Simulation summary

At the DFT-r2SCAN level, MgZn<sub>4</sub>Ga<sub>2</sub> (P-1) shows a formation energy of 0.00 eV per atom.
At the DFT-r2SCAN level, Cs<sub>2</sub>TmTe<sub>3</sub>O<sub>12</sub> (R-3m) shows a formation energy of -1.65 eV per atom.
According to DFT-r2SCAN, Cu<sub>2</sub>Au (Cmcm) has a formation energy of -0.04 eV per atom.
At the DFT-r2SCAN level, V2Pd8Pt (C2/m) shows a formation energy of -0.22 eV per atom.
According to r²SCAN+rVV10, C14H14CuN8O12 (P-1) has a formation energy of -0.28 eV per atom.
According to DFT-r2SCAN, Pd<sub>6</sub>Zn<sub>2</sub>As (P4<sub>2</sub>/mnm) has a formation energy of -0.40 eV per atom.
According to r²SCAN+U, Li<sub>4</sub>Cu<sub>3</sub>Cr<sub>3</sub>Sb<sub>2</sub>O<sub>16</sub> (Cm) has a formation energy of -1.76 eV per atom.
According to DFT-r2SCAN, Zr<sub>2</sub>Ru<sub>5</sub>B<sub>2</sub>Sb (P4/mbm) has a formation energy of -0.66 eV per atom.